First-principles data

Calculations on Ti10Ga3Sb3 in P-62m with r2SCAN yield a reflectance (450 nm) of 41 %, a reflectance (550 nm) of 52 %, a reflectance (633 nm) of 57 % and a reflectance (650 nm) of 56 %.